When a 3-atom Au cluster on Cu(100) (lowest form found, unreacted with the surface) is calculated with r2SCAN+rVV10 (remark: this method missed its lab check), the binding energy per atom against isolated adatoms (positive if bound) is 0.12 eV, the energy to detach one atom as an isolated adatom is 0.23 eV, the energy per atom relative to the bulk metal is -0.08 eV and the binding energy per atom against free atoms (positive if bound) is 3.90 eV. When the reaction O-SiH3* + NH2 → O-SiH2* + NH3 (hydrogen abstraction by a radical; following O-H* + SiH3(NiPr2) → O-SiH3* + HNiPr2; the grafted Si is bonded to one O of the surface) on α-cristobalite SiO2(101) with 4.9 single silanols per nm² (1.63 nm² cell) is calculated with RPBE//r2SCAN+rVV10 (remark: not checked against measurements; no other adsorption site was searched), the adsorption energy before reaction (negative if bound) is -0.21 eV.